DFT results

crystal; symmetry; functional; shear modulus [GPa]; Young's modulus [GPa]; Poisson ratio; density [g/cm³]; hydrostatic bulk modulus [GPa]; universal anisotropy index
CeLa3Rb4Se8; R-3m; r2SCAN+rVV10; 21.4; 53.7; 0.26; 4.75; 36.3; 0.72
Ba4SnTe5; I4/mmm; r2SCAN+rVV10; 18.5; 47.0; 0.27; 5.27; 33.9; 2.1